Simulation summary

PBEsol predicts that TlTaO3 in Pbcm (remark: without LO-TO splitting) has a highest phonon wavenumber at q = 0 (without LO–TO splitting) of 929 cm^-1.